1. Al₃Sc (111) on top of Ta₂C (011̄1) (anti-CdI2 structure): r2SCAN+rVV10 separation work 3.11 J m⁻², W_adh (upper limit 2 × metal surface energy) 3.00 J m⁻², θc 0 °, interface spacing 2.22 Å
2. crystalline MoC on amorphous ZrO2 with 4.5 O/nm² between them: r2SCAN with HSE06 band edges (remark: a learned potential made the glass; doubtful) Schottky barrier to the valence band 3.818 eV
3. amorphous-SiO₂/mostly crystalline HfO₂ interface with an oxide layer of Ta and Gd in a 75:25 ratio: r2SCAN with HSE06's opening (remark: a learned potential made the glass; 4f levels left out) calculated VBM-to-CBM gap of the slab 4.791 eV
4. LaBi (100) (Fm3̄m)/MoO₂ (010) (P2₁/c) junction: r2SCAN+rVV10 ideal work of separation (W_sep) 1.19 J m⁻², shortest nearest-neighbor distance across the interface 2.24 Å, work function of the film minus that of the substrate -2.29 eV
5. Bi in place of Ge or Si at the interface of Ge on Si(001), 1.69×10¹⁴ per cm²: r2SCAN meta-GGA energy difference ΔE for Ge-site substitution in bulk-like Ge, measured from the main interface site 0.09 eV
6. interface of AlAs₁₋ₓSbₓ (x = 0.875) with AlₓGa₁₋ₓSb (x = 0.0625), strained to Al₀.₁₂₅Ga₀.₈₇₅Sb (001): HSE06 + SOC conduction band step from the first layer to the second layer -0.393 eV, valence band step from the second layer to the first layer -0.475 eV, calculated energy gap of the first layer 1.499 eV, calculated energy gap of the second layer 0.631 eV
7. Cd₃Co electrode on amorphous HfO₂: r2SCAN meta-GGA (remark: a learned potential made the glass; this method failed a lab check: effective work function on HfO₂) EWF 3.904 eV
8. interface of K₀.₅Ag₀.₅Ta₀.₅Nb₀.₅O₃ with CaZrO₃, strained to CaZrO₃ (001): a dielectric-dependent hybrid + SOC valence band step from the second layer to the first layer 0.700 eV, calculated energy gap of the first layer 3.090 eV, calculated energy gap of the second layer 6.155 eV